Simulation summary

Q: What does harmonic transition-state theory on rev-vdW-DF2 give for C2H5(ads) → CH3CH(ads) + H(ads) on Al/Cu-terminated η2-CuAl(001) in the b < c < a axis setting (remark: this method missed its lab check on barriers)?
A: The log10 of the forward rate constant in s⁻¹ (200 °C) is -4.1, the log10 of the forward rate constant in s⁻¹ (300 °C) is -1.2, the log10 of the forward rate constant in s⁻¹ (400 °C) is 0.8 and the log10 of the backward rate constant in s⁻¹ (300 °C, per site at unit coverages) is 3.0.